First-principles data

| Compound | Case | Functional | Remark | Result |
|---|---|---|---|---|
| In-Ga-Zn oxide (amorphous, 1:3:6 metal atomic ratio) | Ga atom (neighbours O at 1.82, 1.88 and 1.90 Å; nearest metal Zn at 2.90 Å; 1.72 Å from the defect) with the most spin in its sphere at an O vacancy (charge +1; the missing O was bonded to 2 Ga and 1 Zn; nearest metals Ga at 1.7 Å, Ga at 1.7 Å, Zn at 2.0 Å, Zn at 3.1 Å and Zn at 3.5 Å) | r2SCAN | a learned potential made the glass; this form is never the stable one in HSE06 | net s spin on the atom (in its PAW sphere) 0.135 electrons; net p spin on the atom (in its PAW sphere) 0.124 electrons; net d spin on the atom (in its PAW sphere) 0.003 electrons |
| O interstitial in amorphous In2O3 | at a site where it rests at charge 0 as a peroxide ion, with O bonded to In at 2.20 Å, In at 2.49 Å, In at 2.58 Å, In at 2.65 Å, and O bonded to In at 2.21 Å, In at 2.27 Å, In at 2.31 Å | HSE06 | a learned potential made the glass; not checked against measurements, and a related check on crystals missed; a single hole may be bound too weakly; one site in one model | transition level below conduction band (0/-1) -0.44 eV; transition level below conduction band (-1/-2) 0.52 eV; transition level above valence band (0/-1) 2.35 eV; transition level above valence band (-1/-2) 1.40 eV |